First-principles data

F-terminated Si$_{0.5}$Ge$_{0.5}$(100)-(2×1) surface with one F per dimer atom, etch step (*Ge)2(*SiF)GeF + F(g) → (*Ge)2GeF2 + *SiF• (F• breaking the Ge-Si dimer bond, from the Ge side), 1.22 nm² slab cell by r²SCAN+rVV10 (remark: one random arrangement of the alloy) -> new Ge–F bond length in the product 1.73 angstrom